Calculated properties

| compound | symmetry | theory | result |
|---|---|---|---|
| YMgAu2Al2 | P-3m1 | DFT-r2SCAN | plasma frequency 5.57 eV; √⟨v_F²⟩ 7.10 ×10⁵ m/s; interconnect figure of merit ρλ 11.9 ×10⁻¹⁶ Ω m²; ħω_p,min 4.53 eV; maximum Drude plasma frequency 6.02 eV; ρλ product along the best axis 10.5 ×10⁻¹⁶ Ω m² |
| YMg2In | F-43m | DFT-r2SCAN | plasma frequency 3.39 eV; √⟨v_F²⟩ 6.32 ×10⁵ m/s; interconnect figure of merit ρλ 28.0 ×10⁻¹⁶ Ω m² |